DFT results

We ran HSE06 on rhombohedral Bi2 Cd1 O6 Pb1 (R3, #146) and found that its calculated largest E_g near the Fermi energy is 3.027 eV and its calculated HOMO-LUMO gap is 3.027 eV. We ran HSE06 on Li7AuN2 (Cmmm) and found that its calculated largest E_g near the Fermi energy is 0.364 eV and its calculated HOMO-LUMO gap is 0.364 eV. We ran HSE06 on rhombohedral B1 Ga3 In1 P5 (R3m, #160) and found that its calculated largest E_g near the Fermi energy is 0.893 eV and its calculated HOMO-LUMO gap is 0.893 eV. We ran HISS on monoclinic Mg5 Mn1 S6 (C2/m, #12) and found that its calculated largest E_g near the Fermi energy is 3.683 eV, its calculated HOMO-LUMO gap is 3.683 eV and its largest atomic spin magnetic moment is 4.620 μ_B.